Simulation summary

gaseous SnH3(NH2), name: amidotrihydridotin; ωB97X-D3(BJ); widest H–Sn–N angle 113 °